- hexagonal InP (space group No. 186), wurtzite, uniaxial tension along [10-10], all other stress components relaxed: r2SCAN meta-GGA d(In–P) of the most stretched bond at tensile strain ε = 12.5% 2.729 Å, d(In–P) of the most stretched bond at tensile strain ε = 15% 2.784 Å, d(In–P) of the most stretched bond at tensile strain ε = 17.5% 2.850 Å, d(In–P) of the most stretched bond at tensile strain ε = 18.4% 2.884 Å, d(In–P) of the most stretched bond at tensile strain ε = 20% 2.953 Å, d(In–P) of the most stretched bond at tensile strain ε = 22.5% 3.118 Å